Formula & Space group & Method & Compression modulus [GPa] \\
\hline
hafnium tin sulfide Hf₂SnS₆ & P3̄1m & rVV10 & 37 \\
Ba-Ag-In compound Ba₄AgIn & P4/mmm & PET-OMat-S (machine-learned potential) & 14 \\
Mg2Zn4GeO8 & I4/mmm & rigid-ion Morse (force field) & 156 \\
Ti-Nb-Co compound Ti₂NbCo₃ & Imma & PET-OMat-S (machine-learned potential) & 177 \\
Ca₆SeTe₅ & C2/m & PBEsol & 42 \\
Zr₂Sn₂S₇Se & Pm & rVV10 & 36 \\
Ni-Cu-Zn compound Ni₄Cu₄Zn & I4/mmm & PET-OMat-S (machine-learned potential) & 165 \\
Li6Nb2O7 & P-1 & PBEsol & 101 \\
Zr-Ta-Ga compound ZrTa₃Ga₂ & Fmm2 & PET-OMAD-S (machine-learned potential) & 157 \\
Ta-Ru-Pd-Sn compound Ta₂RuPdSn₂ & I4̄2d & PBEsol & 173 \\
calcium ruthenium sulfide CaRu₂S₆ & P3̄1m & SevenNet-0 (machine-learned potential) & 84 \\
yttrium scandium nitride Y₂ScN₃ & P3̄m1 & PBEsol & 182 \\
RbBeI3 & C2/m & PET-OMAD-S (machine-learned potential) & 9 \\
Mg-Rh-In compound Mg₁₂RhIn₃ & P4/mmm & PBEsol & 48 \\
MgSc2Zn & P4/mmm & PBEsol & 61 \\
niobium platinum germanide NbPtGe & P2₁/m & PBEsol & 214 \\
Mo-Al-Cu compound MoAlCu₄ & C2 & PET-OMat-S (machine-learned potential) & 145 \\
Hf2TiSi2 & P4/mbm & r2SCAN & 154 \\
Sr₄PSbI₂ & P2/m & PBEsol & 28 \\
BaSr3Cu2Si4O14 & Cm & PBEsol & 92 \\
W-Pd-Cu compound WPd₃Cu₂ & P4/mmm & PBEsol & 211 \\
HgZnSTe & P2 & PET-MAD-S 1.6+D3(BJ) (machine-learned potential) & 44 \\
Co-Pt-Ni compound Co₂Pt₃Ni & P4/mmm & SevenNet-l3i5 (machine-learned potential) & 226 \\
Y-Ir-Ga compound Y₂IrGa₃ & P6₃/mmc & MACE-MPA-0 (machine-learned potential) & 105 \\